Computed values

formula  space group  theory  remark  result
RhTa₂Zr₂  I4/mmm  PBEsol  without LO-TO splitting  highest Γ-point phonon frequency 217 cm-1
NiSi₄Ti  R-3m  LDA  -  N(E) within ~0.2 eV of E_F 0.343 states/eV per atom